First-principles data

* MnNi7 in Fm-3m, gap: HSE06, wavelength: 230, period: 100, width: 30, height: 150: r2SCAN, with independent particles Re(ñ) of the film at 230 nm 1.76, k (film, λ = 230 nm) 2.16